At the GW (G0W0 from r2SCAN) level, C2N2 (Pbca) shows a calculated smallest direct gap of 9.022 eV.